Calculated properties

- copper zinc tin sulfide in I-4, tetragonal, element: Sn: r²SCAN-L change of ¹¹⁹Sn's mean shielding with volume -3.23 ppm per %, largest span of ¹¹⁹Sn's shielding 53 ppm